Calculated properties

Crystal, Symmetry, Functional, Heat of formation [eV per atom]
Cl6Fr2NaSb, "P63mc, hexagonal", HSEsol, -1.63